DFT (r2SCAN) run on interstitial H near the interface of amorphous La2O3 on amorphous HfO2, 0.1 Å into the amorphous La2O3 from interface 1, bonded to 1 O at charge +1, bonded to 1 Hf + 2 La at charge -1 (remark: one site in one model; the same calculation in HSE06 missed its lab check) finished: transition level above valence band of amorphous La2O3 (+1/-1) = 2.43 eV
DFT (r2SCAN) run on V_O + H near the interface of a-La2O3 on a-SiO2, 0.3 Å into the amorphous SiO2 from interface 1 (remark: one site in one model; a metastable level in HSE06; the same calculation in HSE06 missed its lab check) finished: transition level above valence band of amorphous La2O3 (+1/0) = 3.67 eV